First-principles data

zinc-blende InAs (F-43m), Sc on In's site, neutral by r2SCAN + T-matrix (remark: not checked against measurements; the host's gap nearly or wholly closes in this functional) => lowest resonant phonon-scattering frequency (sharp or broad, from the scattering phase shifts) 2.3 THz
zinc-blende AlP (F-43m), vacancy on P's site, charge +3 by HSE06 (partly with r2SCAN force constants) + T-matrix (remark: not checked against measurements; the defect's scattering is probably a little low; a charged defect's resonance can depend on the cell's size; a lower structure may have been missed; this charge state may not be the stable one) => lowest resonant phonon-scattering frequency (sharp or broad, from the scattering phase shifts) 4.3 THz
AlN, W-for-Al substitution, charge state +3 by r2SCAN + T-matrix (remark: not checked against measurements; the defect's scattering is probably a little low; a charged defect's resonance can depend on the cell's size) => lowest resonant phonon-scattering frequency (sharp or broad, from the scattering phase shifts) 3.5 THz
diamond (C), substitutional Nb impurity, q = -1, 2 unpaired spins by r2SCAN + T-matrix (remark: not checked against measurements; leaves out scattering by the defect's spin or reorientation) => lowest resonant phonon-scattering frequency (sharp or broad, from the scattering phase shifts) 5.2 THz